First-principles data

* the gas-phase addition MoOCl4 + HF → Mo(OH)Cl4F: r²SCAN-D4//ωB97X-D3(BJ) (remark: not checked against measurements) enthalpy of reaction at 298 K 26.8 kJ mol⁻¹